First-principles data

## a-Si<sub>3</sub>N<sub>4</sub> surface at coverages of 4.3 nm⁻² for NH<sub>2</sub> and 4.3 nm⁻² for NH, surface N atom (bonded to 3 Si; 3.7 Å below the adsorbate-free surface's top heavy atom) beside intact adsorbed ZrCp(NMe2)3, at a coverage of 0.86/nm²
HSE06 ΔSCF on r2SCAN+rVV10 geometries results
remark: its lab check passed, but had no case like this; one small patch, and a learned potential made the glass; the surface is metastable, as it has a lower form; partly dissociated, with a bond stretched by over 18%; a bond of the surface opens
N 1s binding energy (referenced to the vacuum level of the adsorbate-free surface, calibrated to one measured line): 401.30 eV
N 1s chemical shift referenced to the substrate's own N 1s line: 0.23 eV

## hydroxylated α-cristobalite SiO<sub>2</sub>(101) (single silanols, 4.9 OH/nm²), N atom (in C12H34N4Zr; bonded to H, 2 C and Zr) of reacted Zr(NEtMe)4 (turned into C12H34N4Zr (with H2 from the slab, on O)), at a coverage of 0.61/nm²
PBEsol ΔSCF on r2SCAN+rVV10 geometries results
remark: its lab check passed, but had no case like this; other products may be lower
N 1s binding energy (referenced to the vacuum level of the adsorbate-free surface, calibrated to one measured line): 405.68 eV